Simulation summary

We ran transition-state theory on HSE06-D3(BJ)//r²SCAN+rVV10 with a ωB97M-V cluster correction on the etch step (*O)2SiF2 + HF(g) → (*O)SiF3 + *OH (HF breaking the Si-O back bond) on α-quartz SiO2(0001) with 9.7 F per nm² (1.44 nm² cell) (remark: r2SCAN+rVV10 missed its lab check on barriers) and found that its log10 of the rate of passage through the TS in s⁻¹ per free site from the gas-phase reactant at 1 Torr and 25 °C is -14.1, its log10 of the rate of passage through the TS in s⁻¹ per free site from the gas-phase reactant at 1 Torr and 250 °C is -7.0, its log10 of the rate of passage through the TS in s⁻¹ per free site from the gas-phase reactant at 1 Torr and 600 °C is -3.1, its log₁₀[k(25 °C)/s⁻¹] for reaction from the adsorbed complex is -8.4 and its log₁₀[k(250 °C)/s⁻¹] for reaction from the adsorbed complex is 0.2.

When the etch step (*Si)(*SiH)2SiH + NH3(g) → (*SiH)2SiH(NH2) + *SiH (NH3 breaking the Si-Si back bond) on (110) surface of silicon with every outermost atom terminated by a single hydrogen atom (1.25 nm² cell) is calculated with transition-state theory on r²SCAN+rVV10 (remark: this method missed its lab check on barriers), the log10 of the rate of passage through the TS in s⁻¹ per free site from the gas-phase reactant at 1 Torr and 25 °C is -13.1, the log10 of the rate of passage through the TS in s⁻¹ per free site from the gas-phase reactant at 1 Torr and 250 °C is -6.5, the log10 of the rate of passage through the TS in s⁻¹ per free site from the gas-phase reactant at 1 Torr and 600 °C is -2.9 and the log₁₀[k(25 °C)/s⁻¹] for reaction from the adsorbed complex is -7.5.

We ran transition-state theory on HSE06-D3(BJ)//r²SCAN+rVV10 with a ωB97M-V cluster correction on the reaction Si2H6(g) → SiH3* + SiH3* (dissociative adsorption; SiH3 goes to the Ge atom and SiH3 to the Si atom) at the two atoms of one dimer (bare Ge and bare Si) on otherwise H-covered Ge(001) with a (2×1) reconstruction (2.56 nm² cell) (remark: r2SCAN+rVV10 missed its lab check on barriers) and found that its log rate (base 10, s⁻¹ per free site) with the gas at 1 Torr as the initial state, at 300 °C is -1.4, its log rate (base 10, s⁻¹ per free site) with the gas at 1 Torr as the initial state, at 400 °C is -0.9, its log rate (base 10, s⁻¹ per free site) with the gas at 1 Torr as the initial state, at 500 °C is -0.5, its lg(k/s⁻¹), adsorbed state → TS, at 300 °C is 4.0, its lg(k/s⁻¹), adsorbed state → TS, at 400 °C is 5.2 and its lg(k/s⁻¹), adsorbed state → TS, at 500 °C is 6.1.

When the reaction SbH3(g) → SbH2* + H* (dissociative adsorption) at two bonded surface atoms (bare Ge and bare Ge) on otherwise H-passivated Ge(110) surface (1.36 nm² cell) is calculated with transition-state theory on RPBE//r²SCAN+rVV10 (remark: r2SCAN+rVV10 missed its lab check on barriers), the log rate (base 10, s⁻¹ per free site) with the gas at 1 Torr as the initial state, at 300 °C is -3.4, the log rate (base 10, s⁻¹ per free site) with the gas at 1 Torr as the initial state, at 400 °C is -2.5 and the log rate (base 10, s⁻¹ per free site) with the gas at 1 Torr as the initial state, at 500 °C is -1.9.